Computed values

Formula & System & Functional & Remark & Result \\
\hline
(101) surface of α-cristobalite SiO$_2$ with 4.9 Q³ silanols/nm² & band of the bend of OH bonded to Si (mixed with the Si-O stretch of OH bonded to Si; motion of the slab's own bonds; one mode per cell) at the reacting site before the step O-H* + Hf(OEt)4 → O-Hf(OEt)3* + EtOH, computational cell 1.6 nm² in area & rev-vdW-DF2 & such values missed their lab check in r2SCAN+rVV10 & harmonic vibrational wavenumber ν̃ 976 cm⁻¹ \\
baddeleyite-type HfO$_2$ & point defect W$_{\mathrm{i}}$, μ$_{tot}$(q = +2) = 0 μB, μ$_{tot}$(q = +1) = 1 μB & DFT-r2SCAN & - & mass-weighted displacement ΔQ between charge states +2 and +1 6.29 amu^½ Å; largest single-atom relaxation between charge states +2 and +1 0.35 Å \\